Simulation summary

| Crystal | System | Theory | Remark | IR band strength gained per cell, quoted for a single line with the same peak height [km/mol] |
|---|---|---|---|---|
| a-SiO2 terminated by OH at an areal density of 4.1 nm⁻² | gain peak (mostly the bend of OH bonded to Si) in the infrared difference spectrum (after less before, reacting groups only, field normal to the surface, 20 cm-1 line width) of the step O-H* + SiMe3(NMe2) → O-SiMe2(NMe2)* + CH4, 1.5 nm² cell | r2SCAN+rVV10 | not checked against measurements; one small patch, and a learned potential made the glass; noisy force constants; the product may have lower forms | 17 |
| β-Si3N4(0001) with 6.0 NH2 and 6.0 NH per nm² | gain peak (mostly the antisymmetric C-H stretch of CH3 bonded to Si) in the infrared difference spectrum (after less before, reacting groups only, field normal to the surface, 20 cm-1 line width) of the step N-H* + SiMe3(NMe2) → N-SiMe2(NMe2)* + CH4, 1.5 nm² cell | r2SCAN+rVV10 | not checked against measurements; the product may have lower forms | 18 |
| hydroxylated alpha-Al2O3 (0001) carrying 15.3 × 10¹⁴ bridging OH/cm² | gain peak (mostly the O-H stretch of OH bonded to two Al) in the infrared difference spectrum (after less before, reacting groups only, field normal to the surface, 20 cm-1 line width) of the step O-H* + MoOCl4 → O-MoOCl3* + HCl, 1.4 nm² cell | r2SCAN+rVV10 | not checked against measurements; the product may have lower forms | 11 |
| Si(100)-(2×1) with the dangling bond of each dimer atom saturated by H | gain peak (mostly the antisymmetric C-H stretch of CH3 bonded to N; the lower in wavenumber of 2 such) in the infrared difference spectrum (after less before, reacting groups only, field normal to the surface, 20 cm-1 line width) of the step Si-H* + HfCp(NMe2)3 → Si-Hf(C5H5)(NMe2)2* + HNMe2, 1.2 nm² cell | r2SCAN+rVV10 | not checked against measurements; this method's intensities are noisy on Si and Ge, and weak ones by twofold or more; the product may have lower forms | 25 |